With DFT (r2SCAN), we obtain for trigonal As2Mg4O9 (space group P-3c1, #165) (-1.2% biaxial strain in the (0001) plane) (remark: doubtful: it includes the strain energy of another functional's geometry) an energy relative to the unstrained structure of -4.142 meV per atom.

Calculations on monoclinic AgW3 (space group P2/m, #10) (+1% biaxial strain in the (010) plane) with EAM (force field) yield an energy relative to the unstrained structure of 4.616 meV per atom and a mean in-plane stress (negative in compression) of 4.384 GPa.

Calculations on β-lutetium pyrosilicate (+1% biaxial strain in the (001) plane) with SevenNet-l3i5 (machine-learned potential) yield an energy relative to the unstrained structure of 1.726 meV per atom and a mean in-plane stress (negative in compression) of 2.148 GPa.

Calculations on trigonal Al3Cu2 (space group P-3m1, #164) (-0.8% biaxial strain in the (0001) plane) with EAM (force field) yield an energy relative to the unstrained structure of 0.895 meV per atom and a mean in-plane stress (negative in compression) of -1.122 GPa.